Computed values

compound, space group, system, theory, result
MnFeAl2, P4/mmm, ε_biax = +1% in the (100) plane, MACE-MPA-0 (machine-learned potential), "energy relative to the unstrained cell 1.169 meV/atom; mean in-plane stress, positive in tension 1.517 GPa"
HfTiO4 (hafnium titanate), I41md, +1.2% strain applied along the [001] axis, rev-vdW-DF2, "energy relative to the unstrained cell 1.883 meV/atom; uniaxial stress, positive in tension 4.502 GPa"
face-centered cubic gold, -, +1.5% strain applied along the [001] axis, PET-MAD-S 1.6 (machine-learned potential), "energy relative to the unstrained cell 0.716 meV/atom; uniaxial stress, positive in tension 0.851 GPa"
B7P2As3Sb2, R3m, ε_biax = +1.2% in the (11-20) plane, GFN1-xTB (tight binding), "energy relative to the unstrained cell 4.268 meV/atom; mean in-plane stress, positive in tension 4.071 GPa"
CuHg2GaSe4, I-4, +1.5% [110]/[001] shear strain, r2SCAN meta-GGA, energy relative to the unstrained cell 0.515 meV/atom; shear stress 0.436 GPa
CsInBr2, R-3m, ε_biax = +1.5% in the (0001) plane, r2SCAN meta-GGA, "energy relative to the unstrained cell 0.665 meV/atom; mean in-plane stress, positive in tension 0.167 GPa"
Hf2ZrCN2, P3m1, -1.5% strain applied along the [11-20] axis, SevenNet-l3i5 (machine-learned potential), "energy relative to the unstrained cell 2.864 meV/atom; uniaxial stress, positive in tension -5.014 GPa"
ZnTe, P6422, "+2.4% biaxial strain in the (11-20) plane, other dimensions held", SevenNet-0+D3(BJ) (machine-learned potential), "energy relative to the unstrained cell 9.786 meV/atom; mean in-plane stress, positive in tension 2.498 GPa"